Simulation summary

Within DFT-PBEsol, orthorhombic HgCuK<sub>2</sub>I<sub>5</sub> in #42 is found to have an atomic volume of 41.4 Å³ per atom. tetragonal AlNi<sub>2</sub>LiO<sub>4</sub> in #139 was studied in r2SCAN+U, where its ρ equals 5.22 g/cc. EuMg(CO3)2 in Pmc21 was studied in r2SCAN+U, with Eu²⁺ and U = 5 eV, where its lowest empty 4f level in r2SCAN+U equals 13.5 eV and its uppermost filled 4f level position calculated with r2SCAN + Hubbard U equals 2.7 eV. Within DFT-r2SCAN, hexagonal OsCrBa<sub>2</sub>O<sub>6</sub> in #186 is found to have a maximum local magnetic moment of 2.18 μB, a saturation magnetisation μ_0M_s of 0.00 T and a magnetic energy difference ΔE = E<sub>other</sub> − E<sub>FM</sub> (lowest-energy other order) of -323 meV per magnetic atom. Within DFT-r2SCAN, Fe2P-type Pt<sub>2</sub>Ge (spin-paired calculation) is found to have a ΔH<sub>f</sub> of -0.36 eV atom⁻¹. trigonal ZrGaTe in #164 was studied in r2SCAN+rVV10, where its ΔH<sub>f</sub> equals -0.80 eV atom⁻¹. tetragonal SnMgN<sub>2</sub> in #123 was studied in DFT-r2SCAN, where its ρ equals 6.43 g/cc, its energy of cohesion equals 3.95 eV atom⁻¹ and its Fermi-level density of states equals 0.087 per eV per atom. Cs2SiTeO6 in P-31c was studied in r2SCAN+rVV10, where its ρ equals 4.59 g/cc and its energy of cohesion equals 4.52 eV atom⁻¹.